Ti₃GaC (space group Cmcm), [001] axis strained uniaxially by -1.6% / HSE06 / density of states within about 0.2 eV of the Fermi level: 0.454 states/eV per atom / energy relative to the unstrained cell: 3.709 meV/atom / uniaxial stress, positive in tension: -5.390 GPa
GaCl2Br (space group C2/m) / r²SCAN+D3(BJ) / lowest optical phonon at the zone centre (negative if imaginary): 36.96 cm⁻¹
MgHg₂Zn₃Te₆ (space group P3m1), uniaxial ε_[0001] = -3.6%, ε_⊥ = 0 / HSE06 / mean distance to the nearest neighbour: 2.678 Å / shortest distance from Hg to its first shell of neighbours: 2.769 Å / longest distance from Hg to its first shell of neighbours: 2.777 Å
Hf2OSe (space group R3m) / optB88-vdW / volume: 15.5 Å³/atom
RbKLi₂Se₂ (space group P4mm) / LDA / mean electron effective mass: 0.26 m_e
Cd₂SnPbPAs₃ (space group P1) / HSE06 (remark: without LO-TO splitting) / highest zone-center phonon frequency: 317 cm-1
Lu₁₀CuAu (space group I4/mmm) / PBEsol (remark: without LO-TO splitting) / highest zone-center phonon frequency: 118 cm-1
Mo4Rh (space group R-3m) / PBEsol / bulk modulus: 272 GPa
cubic TiAl₃ / HSE06 / volume: 15.5 Å³/atom
BaLaCuSe4 (space group I4mm) / HSE06 / volume: 25.2 Å³/atom
Hf₃LiAl₂ (space group P4/mmm) / PBEsol / density of states within about 0.2 eV of the Fermi level: 0.765 states/eV per atom
AlGa3AsSb3 (space group Pmm2) / HSE06 / density: 5.128 g/cm³ / mean distance to the nearest neighbour: 2.566 Å / lattice constant a: 4.266 Å / lattice constant b: 8.539 Å / lattice constant c: 6.013 Å / mean distance from Ga to its 4 nearest neighbours: 2.620 Å
FrCsTiCl₆ (space group F4̄3m) / EV93 / calculated smallest direct gap: 2.482 eV
Na₂PbZnF₆ (space group Fm3̄m) / HSE06+BSE / binding energy of the lowest direct exciton: 1.316 eV / energy of the lowest bright exciton: 4.138 eV / refractive index at 589 nm with excitons: 1.707
Ba₂PdCuP₂ (space group P6̄m2) / HSE06 / volume: 24.0 Å³/atom
In₆GaP₃As₄ (space group R3m) / r2SCAN / volume: 26.5 Å³/atom
Al₅P₃Sb₂ (space group Imm2) / PBEsol / bulk modulus: 70 GPa
Zr2Pt (space group Immm) / HSE06 / density of states within about 0.4 eV of the Fermi level: 0.451 states/eV per atom / shear modulus (Hill average): 63.04 GPa / Young's modulus (Hill average): 165.5 GPa / highest zone-centre vibration of the computed cell: 245.7 cm⁻¹ / Poisson's ratio (Hill average): 0.313 / longitudinal speed of sound in a polycrystal: 4.684 km/s
Ge3Si (space group P-3m1) / r2SCAN / volume: 22.0 Å³/atom
Ti₅Ga (space group Cmmm), [001] axis strained uniaxially by +2% / HISS / calculated band gap: 0.00 eV
Rb2Au2SeS3 (space group Amm2) / LDA / volume: 25.4 Å³/atom
Cu₂Si (space group Immm) / PBEsol / density of states within about 0.2 eV of the Fermi level: 0.267 states/eV per atom / mean Fermi velocity: 8.417 10⁵ m/s / shear modulus (Hill average): 50.45 GPa / Young's modulus (Hill average): 136.3 GPa / Poisson's ratio (Hill average): 0.351 / longitudinal speed of sound in a polycrystal: 5.517 km/s
TiSSe (space group Pmn2₁), constrained to the SnSSe lattice / HSE06+D3(BJ) / calculated band gap: 1.09 eV
HfZr₃Ga₂ (space group Fmm2) / r2SCAN / lattice constant a: 5.398 Å / lattice constant b: 9.408 Å / lattice constant c: 9.524 Å / density: 8.124 g/cm³ / mean distance to the nearest neighbour: 2.812 Å